formula; symmetry; theory; remark; highest zone-center phonon frequency [cm⁻¹]
La2Sc2Bi2P; I4/mmm; PBEsol; without LO-TO splitting; 499
Mg3RhAg2; P-3m1; MACE-MPA-0 (machine-learned potential); without LO-TO splitting; 247
Sc3ZnAl2; P4/mmm; PBEsol; without LO-TO splitting; 288
AuCoS2; P2/c; MACE-MPA-0 (machine-learned potential); without LO-TO splitting; 341